crystal; symmetry; method; remark; formation energy referenced to the Cmmm phases of Pt₄NiAl₅ and Pt₄NiCo₅ [meV/atom]
Pt₄NiAl₂Co₃; Amm2, no. 38; AM05; doubtful: it includes the strain energy of another functional's geometry; -39.21